DFT results

| compound | space group | case | functional | remark | result |
|---|---|---|---|---|---|
| Si3≡C• dangling bond near the Al2O3/4H-SiC(0001) interface | - | 1.0 Å into the 4H-SiC from interface 2, the C face, (000-1), of 4H-SiC against Al2O3, total charge 0, reaction: C• + H2 → C-H + H | LC-ωPBE | one path at one site in one model; the dangling bond's spin starts on another atom; an end point may not be fully relaxed; the same calculation in HSE06 missed its lab check | reaction energy from separated reactants to separated products 0.21 eV |
| clean Mo(110) surface | - | band of the C-H stretch of CH bonded to two C and Mo (the higher in wavenumber of 2 such; 2 modes per cell) at the reacting site after the step aniline → NHPh* + H* (aniline dissociates at a bond to H), 1.1 nm² surface cell | r²SCAN+rVV10 | the product may have lower forms | mean length of the stretching bonds 1.085 Å; Cartesian force constant between the bond's two atoms (along the bond) 32.4 eV/Å² |
| c-Si | - | defect pair of Pt at a substitutional site and In at a substitutional site (Pt_Si–In_Si), charge 0, spin 1/2, about Cs symmetry, nucleus: Si with 3 Si at 2.32 to 2.34 Å and 1 In at 2.54 Å, 6.22 Å from the atom with the most spin | DD-PBE0 on HSE06 geometries | - | net spin on the atom (in its Voronoi cell) 0.051 electrons |
| α-cristobalite SiO2(101) with a single-silanol density of 4.9 nm⁻² | - | reaction Sn-O-H* + SiMe3(NMe2) → Sn-O-SiMe3* + HNMe2 (next cycle's ligand exchange; following O-H* + SnCl4 → O-SnCl3* + HCl and then O-SnCl3* + H2O → O-SnCl2(OH)* + HCl and then O-SnCl2(OH)* + H2O → O-SnCl(OH)2* + HCl and then O-SnCl(OH)2* + H2O → O-Sn(OH)3* + HCl; the grafted Sn is bonded to one O and one OH of the surface), cell area 1.63 nm² | r²SCAN+rVV10 | the reference surface relaxed to a lower form; the starting fragment isn't quite the equation's | change in the cell's outward dipole (after the step, with any gaseous product gone, from the surface before the step) -0.03 e Å |
| amorphous In-Zn oxide (In:Zn = 1:1) | - | Zn atom (bonded to 4 O; 3.26 Å from the defect) at an O vacancy with one H 4.2 Å away (charge +1; as H on metal; the missing O was bonded to 3 In and 1 Zn; the metals nearest to the vacant site are In at 2.0 Å, In at 2.3 Å, In at 2.5 Å, Zn at 2.6 Å and Zn at 2.6 Å) | r²SCAN | not checked against measurements; a learned potential made the glass; without the cell's charged background, about 0.2 eV higher per unit of positive charge; with the core hole its sign may differ | initial-state Zn 1s binding-energy shift (relative to its element's mean in the defect-free film) 0.02 eV; initial-state Zn 1s binding-energy shift (relative to the same atom without the defect) 0.07 eV |
| Ga atom dissolved interstitially in amorphous Ru37Ta37N26 | - | seeded in the largest open-volume sites and relaxed, site-averaged | RPBE on r²SCAN geometries | the same calculation in r2SCAN missed its lab check; a learned potential made the glass; other atoms move most in some hops; single hops understate the barrier to diffusion | barrier of the easiest single hop 1.20 eV; solution energy at the easiest hop's saddle (against bulk Ga) 1.96 eV |
| H-covered Ru(0001) (θ = 1 ML, fcc sites) | - | surface Ru atom (bonded to 2 H and 9 Ru; level with the adsorbate-free surface's top heavy atom) beside intact adsorbed CF2, areal coverage of 0.99 per square nanometer | r²SCAN+rVV10 | at best metastable, as a reacted form is lower; a bond of the surface opens | shortest bond length Ru-H 1.93 Å; longest bond length Ru-H 1.94 Å; shortest bond length Ru-Ru 2.56 Å; longest bond length Ru-Ru 2.72 Å |
| theta-Al2O3 | - | defect pair of a Mg atom occupying an Al lattice site and a Hf atom occupying an Al lattice site (Mg_Al–Hf_Al), charge -1, spin 1/2, on the Al site with 6 O at a mean 1.93 Å and the Al site with 6 O at a mean 1.93 Å, about C1 symmetry, nucleus: Mg with 6 O at 1.97 to 2.19 Å, part of the defect, 3.15 Å from the atom with the most spin | PBEsol on HSE06 geometries | - | quadrupole coupling eQVzz/h of ²⁵Mg 6.04 MHz; net spin on the atom (in its Voronoi cell) 0.000 electrons |
| N on Si's site near the interface of pseudomorphic Si0.75Ge0.25 on Si(001) | - | 3.1 Å into the Si0.75Ge0.25 from interface 1, at a site bonded to 4 Si, Fermi level at the VBM of Si0.75Ge0.25, against N2 molecules and Si | r²SCAN | one site in one model; not checked against measurements | formation energy (charge +1) 1.46 eV; formation energy (charge 0) 1.30 eV; formation energy (charge -1) 1.68 eV |
| (21-31) boundary between twin-related grains of close-packed hexagonal Ti | - | - | PBEsol + Landauer transport | the same calculation in r2SCAN missed its lab check; may depend on the cell's size; its magnetic state is unsure | specific resistance 2.77 fΩ m²; mean electron reflection probability 63.8 %; Landauer conductance per area 0.2297 ×10¹⁵ S/m² |
| Zr | #194 | Ir interstitial migration | r²SCAN | - | magnetic moment of Ir (at the transition state) 0 μB; relaxation volume (at the transition state) 19.1 Å³; shortest Ir-Zr distance (at the transition state) 2.48 Å |
| the third transition state in the aqueous cleavage of the Zr-O bond of Zr(OH)3-OZr(OH)3 (a cluster model of ZrO2) by HF2⁻ | - | 2 further explicit waters, etchant at 1 mol/L, a path on which the metal first binds the new group; at this point: H transfer | ωB97M-V/SMD//B3LYP-D4 | - | Zr-O Wiberg bond order (bond to the leaving group) 0.54; intrinsic atomic orbital charge on the central Zr 1.81 e; intrinsic atomic orbital charge on the leaving O -0.89 e |